Computed values

the reaction Ni(iPr-amd)2* → Ni(CH3CH(CH3)NC(CH2)NCH(CH3)CH3)(iPr-amd)* + H* on Ni/Si-terminated NiSi(111) precovered with 7.8 Ni per nm² (1.54 nm² cell, iPr-amd: N,N'-diisopropylacetamidinate) was studied in harmonic transition-state theory on rev-vdW-DF2 (remark: this method missed its lab check on clean surfaces' barriers; the surface itself rearranges; close to its periodic image, so may depend on the cell's size; may be too fast, as any rise to the separated fragments isn't counted), where its log10 of the forward rate constant in s⁻¹ at 200 °C equals 6.9, its log10 of the forward rate constant in s⁻¹ at 300 °C equals 7.9, its log10 of the forward rate constant in s⁻¹ at 400 °C equals 8.6 and its common logarithm of the reaction probability per molecule striking the surface from the gas at 300 °C equals 0.0.
gaseous BCl2(iPr-amd) (name: dichloro(N,N'-diisopropylacetamidinato)borane) was studied in G0W0@ωB97X-D3(BJ)//ωB97X-D3(BJ) (remark: not checked against measurements), where its binding energy of occupied level 26, counted from the highest, with levels of like energy grouped equals 25.6 eV, its binding energy of occupied level 27, counted from the highest, with levels of like energy grouped equals 27.5 eV and its binding energy of occupied level 28, counted from the highest, with levels of like energy grouped equals 30.8 eV.
Within PBEsol, diffusion of the pair of substitutional Si and a vacancy on Ru sites along the Σ5 (210)[001] symmetric tilt grain boundary in CsCl-type RuAl (remark: not checked against measurements; a path might leave an antisite behind) is found to have a ΔEm ([1-20]) of 5.46 eV, a minimum migration barrier over directions, relative to the bulk value of -0.16 eV and a migration barrier in the easiest direction minus the bulk's, plus the segregation energy of -3.07 eV.
the dissociation of adsorbed N2H4 into 2 adsorbed NH2 on Rh(111) at a Cp precoverage of 1.9 nm⁻² (periodic surface cell of 1.57 square nanometres) was studied in optB88-vdW//rev-vdW-DF2 (remark: not checked against measurements), where its ΔEr (each adsorbed species calculated separately) equals -1.31 eV.
Within r²SCAN, a platinum dopant on a gallium site in indium gallium zinc oxide (R3m) (ordered model, q = -1, Pt relaxed off-site) is found to have an on-site IFC of Pt (softest axis) of 11.0 eV/Å², an intermediate principal on-site spring constant k_mid of platinum of 30.3 eV/Å² and an on-site IFC of Pt (stiffest axis) of 33.9 eV/Å².
Within r2SCAN on HSE06 geometries, a lanthanum dopant on a hafnium site in hafnium oxide (Pca21) (charge +1, spin 1, about C1 symmetry, nucleus: Hf with 7 O at 2.03 to 2.26 Å, 8.28 Å from the atom with the most spin) (remark: a lower, rearranged state exists; the defect's images may have set the spin's place; the electron may be partly the host's own) is found to have an atomic spin population (Voronoi partitioning) of 0.006 electrons.
CH3CH2I* → C2H5* + I* on Mo(110) precovered with 4.5 N(CH3)2/nm² (periodic surface cell of 1.12 square nanometres) was studied in r2SCAN+rVV10//rev-vdW-DF2 (remark: not checked against measurements; the program warned about an electronic state; the layer rearranges into a higher form than its reference, and a lower one may exist), where its ΔEr (each adsorbed species calculated separately) equals -1.90 eV.
Within rev-vdW-DF2, the reaction CH3OH* → CH2OH* + H* on Ru(0001) precovered with 5.9 O per nm² (1.02 nm² cell) (remark: this method missed its lab check on clean surfaces' barriers; the barrier may be too high, as the path starts above the reactants' lowest state; any barrier to entering the layer is left out) is found to have an energy of the activated complex relative to the reactant in the gas phase of -0.01 eV.
Within ωB97M-V/SMD//B3LYP-D4, the aqueous-phase oxidation of the silicon–germanium bond in SiH2(OH)-GeH3 (a model cluster for SiGe) using H2O2 as the oxidant along with HF (3 additional explicit water molecules, 1 M preassociated etchant, stepwise oxidation) (remark: this method missed its lab check; ωB97M-V's barriers for Ge and SiGe are far above those from measured etch rates) is found to have a ΔG‡ at 25 °C (maximum rise in G from the reactants or any prior minimum) of 89.0 kJ/mol and a decadic logarithm of the Eyring–Polanyi rate per bond in s⁻¹ at 25 °C with the pre-formed etchant complex at 1 mol dm⁻³ of -2.8.
a shorted FeCAP made of (111)-oriented Pca21 Hf0.5Zr0.5O2 and Ru(0001) electrodes (6 cation planes thick, ordered alloy, hcp Ru strained to fit the film, abrupt single-domain model, polarization counted from cubic fluorite, with W in place of the metal of the electrode's first plane at its top interface, at the top electrode) was studied in PBEsol with a finer k-mesh on r2SCAN+rVV10 geometries (remark: the same calculation in r2SCAN+rVV10 missed its lab check; includes any change in the interface's bonding), where its ΔΦB for electrons (P away from electrode − P toward electrode) equals 0.26 eV.
Within optB86b-vdW, a GaSe-type Ga2SSe homobilayer with Se-terminated inner faces and S-terminated outer faces in AbbA CbbC stacking, Ga pairs in the middle of each layer (registry given bottom first, anions in caps) (remark: not checked against measurements) is found to have a calculated energy gap of 1.70 eV.
An yttrium dopant on an aluminum site next to a zinc dopant on an aluminum site in sapphire (alumina) (charge 0, spin 1/2, about C1 symmetry, nucleus: Zn with 5 O at 1.90 to 2.24 Å, part of the defect, 2.42 Å from the atom with the most spin) was studied in DD-PBE0 on HSE06 geometries, where its ⁶⁷Zn electric quadrupole coupling e²qQ/h equals 23.7 MHz and its atomic spin population (Voronoi partitioning) equals 0.009 electrons.